Simulation summary

Formula, Symmetry, System, Method, Remark, Result
(11-20) BiPd2Sb surface, "P-6m2, no. 187", d_slab = 10.5 Å, r2SCAN+rVV10, doubtful: it includes the strain energy of another functional's geometry, surface energy σ 0.94 J m-2
skippenite (Bi2Se2Te), -, "free-standing 2D crystal, 1-layer slab", PBE+D3(BJ), -, average nearest-neighbor distance ⟨d_NN⟩ 2.940 Å; thickness excluding van der Waals radii 7.320 Å; lattice parameter along the a axis 4.197 Å
ordered Hf0.25Zr0.75Mn2, "P3m1, no. 156", -, GGA-PBE, doubtful: it includes the strain energy of another functional's geometry, formation energy referenced to the P63/mmc phases of ZrMn2 and HfMn2 0.485 meV atom⁻¹
KNiO2Rb, "Cmcm, no. 63", -, SevenNet-0+D3(BJ) (machine-learned potential), -, polycrystalline transverse sound velocity 2.008 km s⁻¹; Debye temperature from elastic constants 241.5 K